compound	space group	functional	Fröhlich coupling constant α of the more strongly coupled carrier (r2SCAN phonons)
ThH2Br2	P-3m1	r²SCAN's bands and phonons, by Fröhlich's formula	3.1
MgIn2Se4 (magnesium indium selenide)	Fd-3m	r²SCAN's bands and phonons, by Fröhlich's formula	1.3